| Compound | Symmetry | Functional | Calculated minimum direct band gap [eV] |
|---|---|---|---|
| PbGeO3 (lead metagermanate) | R-3, No. 148 | DFT-HSE06 | 4.53 |